Within r²SCAN, MgAg3Zn2 [P4/mmm] is found to have a plasma frequency of 8.37 eV, a root mean square (RMS) electron velocity on the Fermi surface of 13.4 ×10⁵ m/s, a ρ0λ product of 9.63 ×10⁻¹⁶ Ω m², a min. plasma freq. of 7.35 eV, a highest plasma frequency ωp in any direction of 8.84 eV and a figure of merit ρλ along the optimal transport axis of 8.75 ×10⁻¹⁶ Ω m².
Within r2SCAN+rVV10, Ba6Te3SeI2 [C2/m] is found to have a plasma frequency of 3.02 eV, a root mean square (RMS) electron velocity on the Fermi surface of 6.47 ×10⁵ m/s, a ρ0λ product of 35.9 ×10⁻¹⁶ Ω m², a min. plasma freq. of 2.78 eV, a highest plasma frequency ωp in any direction of 3.15 eV and a figure of merit ρλ along the optimal transport axis of 33.4 ×10⁻¹⁶ Ω m².
Ca4CuAgN2 [Amm2] was studied in r²SCAN, where its plasma frequency equals 2.07 eV, its root mean square (RMS) electron velocity on the Fermi surface equals 5.21 ×10⁵ m/s, its ρ0λ product equals 65.9 ×10⁻¹⁶ Ω m², its min. plasma freq. equals 0.39 eV, its highest plasma frequency ωp in any direction equals 2.88 eV and its figure of merit ρλ along the optimal transport axis equals 34.5 ×10⁻¹⁶ Ω m².
Zr5Cu4Zn [P4/mmm] was studied in r²SCAN, where its plasma frequency equals 3.37 eV, its root mean square (RMS) electron velocity on the Fermi surface equals 3.58 ×10⁵ m/s, its ρ0λ product equals 16.9 ×10⁻¹⁶ Ω m², its min. plasma freq. equals 2.71 eV, its highest plasma frequency ωp in any direction equals 3.65 eV and its figure of merit ρλ along the optimal transport axis equals 14.2 ×10⁻¹⁶ Ω m².
Sc3Ni [Pnma] was studied in r²SCAN, where its plasma frequency equals 1.97 eV, its root mean square (RMS) electron velocity on the Fermi surface equals 1.68 ×10⁵ m/s, its ρ0λ product equals 22.9 ×10⁻¹⁶ Ω m², its min. plasma freq. equals 1.73 eV, its highest plasma frequency ωp in any direction equals 2.11 eV and its figure of merit ρλ along the optimal transport axis equals 20.1 ×10⁻¹⁶ Ω m².
Within r²SCAN, Y5MgCu4 [P4/mmm] is found to have a plasma frequency of 4.21 eV, a root mean square (RMS) electron velocity on the Fermi surface of 4.63 ×10⁵ m/s, a ρ0λ product of 13.9 ×10⁻¹⁶ Ω m², a min. plasma freq. of 3.62 eV, a highest plasma frequency ωp in any direction of 4.47 eV and a figure of merit ρλ along the optimal transport axis of 12.5 ×10⁻¹⁶ Ω m².
ZrIr2Zn [Fm-3m, #225] was studied in r²SCAN, where its plasma frequency equals 2.12 eV, its root mean square (RMS) electron velocity on the Fermi surface equals 6.19 ×10⁵ m/s and its ρ0λ product equals 72.5 ×10⁻¹⁶ Ω m².
BaLaSe2 [P6_3/mmc, #194] was studied in r2SCAN+rVV10, where its plasma frequency equals 3.27 eV, its root mean square (RMS) electron velocity on the Fermi surface equals 5.10 ×10⁵ m/s, its ρ0λ product equals 24.3 ×10⁻¹⁶ Ω m², its min. plasma freq. equals 3.18 eV, its highest plasma frequency ωp in any direction equals 3.43 eV and its figure of merit ρλ along the optimal transport axis equals 21.4 ×10⁻¹⁶ Ω m².
BaMg5Si2 [Immm, #71] was studied in r²SCAN, where its plasma frequency equals 1.87 eV, its root mean square (RMS) electron velocity on the Fermi surface equals 3.64 ×10⁵ m/s, its ρ0λ product equals 56.1 ×10⁻¹⁶ Ω m², its min. plasma freq. equals 1.57 eV, its highest plasma frequency ωp in any direction equals 2.03 eV and its figure of merit ρλ along the optimal transport axis equals 45.2 ×10⁻¹⁶ Ω m².
Within r²SCAN, V3B4 [Immm, #71] is found to have a plasma frequency of 4.87 eV, a root mean square (RMS) electron velocity on the Fermi surface of 4.51 ×10⁵ m/s, a ρ0λ product of 9.66 ×10⁻¹⁶ Ω m², a min. plasma freq. of 4.62 eV, a highest plasma frequency ωp in any direction of 5.24 eV and a figure of merit ρλ along the optimal transport axis of 8.10 ×10⁻¹⁶ Ω m².
Within r²SCAN, Mg2Ag3 [I4/mmm, #139] is found to have a plasma frequency of 7.98 eV, a root mean square (RMS) electron velocity on the Fermi surface of 12.5 ×10⁵ m/s, a ρ0λ product of 9.96 ×10⁻¹⁶ Ω m², a min. plasma freq. of 7.67 eV, a highest plasma frequency ωp in any direction of 8.13 eV and a figure of merit ρλ along the optimal transport axis of 9.58 ×10⁻¹⁶ Ω m².
Zr4Rh3Ir [I4/mmm, #139] was studied in r²SCAN, where its plasma frequency equals 5.75 eV, its root mean square (RMS) electron velocity on the Fermi surface equals 5.25 ×10⁵ m/s, its ρ0λ product equals 8.12 ×10⁻¹⁶ Ω m², its min. plasma freq. equals 5.72 eV, its highest plasma frequency ωp in any direction equals 5.80 eV and its figure of merit ρλ along the optimal transport axis equals 8.04 ×10⁻¹⁶ Ω m².